First-principles data

r2SCAN molecular dynamics predicts that one impact of a neutral 4 eV Xe atom on pristine Pt(111) (incident at 45° from the normal, on a line that passes 1.17 Å from Pt at the top and 1.94 Å from Pt at the top, slab at 0 K, depths below the host's highest atom, negative above it) (remark: one trajectory, not a mean) has a distance from the projectile to its nearest atom (at 149.3 fs) of 2.30 Å, a distance from the projectile to its nearest atom (at 179.3 fs) of 2.59 Å, a distance from the projectile to its nearest atom (at 215.3 fs) of 3.15 Å, a distance from the projectile to its nearest atom (at 251.3 fs) of 3.49 Å, a distance from the projectile to its nearest atom (at 323.3 fs) of 4.05 Å and a distance from the projectile to its nearest atom (at 359.3 fs) of 4.47 Å.